Computed values

SbTeBr (space group C2/m, no. 12), neutral Te-on-Br antisite defect, 36-atom supercell, elemental reference states | r2SCAN+D4+SOC (remark: doubtful: it includes the strain energy of another functional's geometry) | E_form: 1.35 eV